Within DFT (PBEsol), Cs2RbScF6 [Fm-3m] is found to have an E<sub>form</sub> of -3.33 eV atom⁻¹.

Within OFR2, neutral silver on the magnesium site in tetragonal MgAg<sub>2</sub>Cu [#119] (vs. pure elements, 36 atoms/cell) (remark: doubtful: it includes the strain energy of another functional's geometry) is found to have a defect formation enthalpy ΔH<sub>f</sub> of 0.61 eV.

TaIrCoAl [R3m] was studied in DFT (PBEsol), where its maximum atom-resolved spin moment equals 1.285 μB.

Within optB88-vdW, tetragonal LaNiGeN(1 0 0) surface [#129] (5.7 Å thin film) (remark: doubtful: it includes the strain energy of another functional's geometry) is found to have a surface energy per unit area of 1.57 J/m2.